[DFT (r2SCAN)] CuCd2GaSe4 in Pmn21: bulk modulus B = 58 GPa
[DFT (r2SCAN)] Sc4RhIn3 in P4/mmm, (103)-oriented surface: surface formation energy = 1.28 J m-2
[rev-vdW-DF2] SiSe in Cmc21: volume per atom = 24.3 A^3/atom
[hybrid DFT (HSE06)] Cs3HTe2 in P21/c: calculated minimum vertical gap between the valence and conduction bands = 2.74 eV, calculated band-gap energy (incl. SOC) = 2.49 eV
[DFT (r2SCAN)] Bi5Al3Br12 in R-3c: bulk modulus B = 16 GPa
[DFT (r2SCAN)] Ca4Nb2O9 in P21/c, (10-3)-oriented surface: surface formation energy = 0.97 J m-2
[r2SCAN+D4] BiSb2Te3 in P-3m1: magnetic moment = 0.00 Bohr magnetons per atom
[r2SCAN+rVV10] Sc3PdAl3Si2 in P-62m: bulk modulus B = 117 GPa